{"formula": "anion fragmentation (Mn(NH2)(CO)3⁻ → Mn(CO)3 + NH2⁻, gas phase)", "xc": "ωB97M-V//ωB97X-D3(BJ)", "remark": "not checked against measurements; unsure, as CCSD(T) disagrees; the double hybrid and the other functionals disagree", "dissociation energy at 0 K [eV]": 4.04}
{"formula": "gas-phase dissociation Sc(NH2)(OEt)2⁻ → Sc(NH2)(OEt)⁻ + OEt", "xc": "ωB97M-V//ωB97X-D3(BJ)", "remark": "not checked against measurements; a structure keeps a stray imaginary mode", "dissociation energy at 0 K [eV]": 4.43}
{"formula": "gas-phase dissociation SiF3(hmds)⁺ → SiF2(hmds)⁺ (rearranged) + F", "case": "hmds: bis(trimethylsilyl)amido", "xc": "ωB97M-V//ωB97X-D3(BJ)", "remark": "not checked against measurements", "dissociation energy at 0 K [eV]": 3.31}
{"formula": "gas-phase dissociation PtCl2(PMe3)⁻ → PtCl2⁻ + PMe3", "xc": "ωB97M-V//ωB97X-D3(BJ)", "remark": "not checked against measurements", "dissociation energy at 0 K [eV]": 1.07}
{"formula": "gas-phase dissociation S(NHMe)(NEtMe)⁻ (in loosely held pieces) → S(NEtMe) + NHMe⁻", "xc": "ωB97M-V//ωB97X-D3(BJ)", "remark": "not checked against measurements; the ion is at best metastable", "dissociation energy at 0 K [eV]": 1.34}
{"formula": "gas-phase dissociation MgCpPh⁻ → MgPh + Cp⁻", "xc": "ωB97M-V//ωB97X-D3(BJ)", "remark": "not checked against measurements", "dissociation energy at 0 K [eV]": 1.87}
{"formula": "gas-phase dissociation Zr(OMe)3(OSiMe3)⁺ → Zr(OMe)2(OSiMe3)⁺ (rearranged) + OCH3", "xc": "ωB97M-V//ωB97X-D3(BJ)", "remark": "not checked against measurements", "dissociation energy at 0 K [eV]": 1.72}
{"formula": "gas-phase dissociation Mg(NH2)(NHtBu)⁺ → Mg(NH2)⁺ + NHtBu", "xc": "ωB97M-V//ωB97X-D3(BJ)", "remark": "not checked against measurements", "dissociation energy at 0 K [eV]": 2.88}